First-principles data

HSE06 ΔSCF on r2SCAN geometries run on amorphous InGaZnO4 of low density (4.75 g/cm³), O atom (neighbours Zn at 1.92 Å (which has 3 O), Zn at 2.02 Å (4 O), Zn at 2.11 Å (4 O), In at 2.12 Å (5 O); 3.0 Å from the defect) at an O vacancy holding one H (charge +1; as H on metal; the missing O was bonded to 1 Ga and 2 Zn; nearest metals Ga at 1.8 Å, Zn at 2.1 Å, Zn at 2.8 Å, In at 3.1 Å and Ga at 3.7 Å) (remark: not checked against measurements; a learned potential made the glass; without the cell's charged background, about 0.2 eV higher per unit of positive charge) finished: core-level O 1s binding-energy shift (relative to its element's mean in the defect-free film) = 0.28 eV
HSE06 ΔSCF on r2SCAN geometries run on alpha-quartz SiO2, Hg dopant on a Si site, charge -2, atom: O with 1 Si at 1.57 Å and 1 Hg at 2.13 Å, 2.1 Å from the defect (remark: such values missed their lab check) finished: core-level O 1s binding-energy shift (relative to the perfect crystal) = -4.09 eV